First-principles data

With r²SCAN on HSE06 geometries, we obtain for interstitial O next to interstitial O in monoclinic HfO2 [P21/c] (charge +1, spin 1/2, about C1 symmetry, nucleus: O with 3 Hf at 2.07 to 2.13 Å and 1 O at 2.20 Å, 2.2 Å from the atom with the most spin) (remark: in a test radical the isotropic part was over 25% off the all-electron value) a Fermi contact hyperfine coupling a_iso of ¹⁷O of -39.3 MHz and an anisotropic part b of the ¹⁷O hyperfine interaction (A∥ = a_iso + 2b) of -31.9 MHz. With PBEsol on HSE06 geometries, we obtain for N on O's site next to Sn on Si's site in α-quartz SiO2 [P3221] (charge 0, spin 1/2, about C1 symmetry, nucleus: O with 2 Si at 1.61 to 1.62 Å, 2.65 Å from the atom with the most spin) a Fermi contact hyperfine coupling a_iso of ¹⁷O of -1.20 MHz, an anisotropic part b of the ¹⁷O hyperfine interaction (A∥ = a_iso + 2b) of -10.3 MHz, a ¹⁷O quadrupole coupling constant of -4.79 MHz and a net spin within the atom's Voronoi cell of 0.059 electrons.